Computed values

Within HISS, the (10-10) surface of SrAgCu2Sb2 (P-3m1) (3.8 Å film) is found to have a calculated band gap of 0.00 eV. BaSr3Mg2Si4O14 (Cm) was studied in HSE06 hybrid DFT, where its formation energy equals -3.14 eV/atom. The (10-10) surface plane of Mg2Lu Laves phase (d_slab = 10.2 Å) was studied in HSE06 hybrid DFT, where its calculated band gap equals 0.00 eV. Within DFT (PBEsol), the (10-10) surface of CaAs (P-62m) (11.3 Å film) is found to have a surface energy of 0.93 J/m2.